Calculated properties

When a surface Co atom (bonded to 7 Si, and to B of the adsorbate; 0.6 Å below the adsorbate-free surface's top heavy atom) beside intact adsorbed BCl3 on bare CoSi2(111), ending in a Si-Co-Si trilayer (coverage 0.91 per nm²) is calculated with r²SCAN+rVV10 (remark: at best metastable, as a reacted form is lower), the d_min(Co–Si) is 2.25 Å, the maximum bond distance r_max(Co–Si) is 2.36 Å and the surface–adsorbate Co–B bond length is 2.01 Å.